Computed values

crystal; case; functional; remark; result
amorphous InGaZnO4; "O atom (bonded to 2 In and 1 Ga; 3.83 Å from the defect) at an O vacancy (charge +2; the missing O was bonded to 2 In and 1 Ga; nearest metals In at 2.3 Å, In at 2.5 Å, Ga at 3.0 Å, In at 3.2 Å and Ga at 3.4 Å)"; r²SCAN; "not checked against measurements; a learned potential made the glass; without the cell's charged background, about 0.2 eV higher per unit of positive charge; with the core hole its sign may differ"; "O 1s binding energy shift without final-state effects, relative to the O average in the defect-free film -0.21 eV; defect-induced initial-state shift in the O 1s binding energy of the same atom -0.01 eV"
OH/H-terminated Ge(100)-(2×1) (one of each per dimer, all OH on the same side of the dimer row); loss peak (mostly the O-H stretch of OH bonded to Ge) in the infrared difference spectrum (after less before, reacting groups only, field normal to the surface, 20 cm-1 line width) of the step O-H* + HfCl4 → O-HfCl3* + HCl, cell covering 1.3 square nanometres; r2SCAN+rVV10; the product may have lower forms; ω_harm 3755 cm-1